Simulation summary

Formula & Space group & Theory & Remark & Effective mass of electrons [m_0] \\
\hline
K$_2$HgSnS$_4$ & C2, No. 5 & GGA-PBEsol & - & 0.33 \\
Li$_2$InNiF$_8$ & Cmmm, No. 65 & r²SCAN & doubtful & 3.16 \\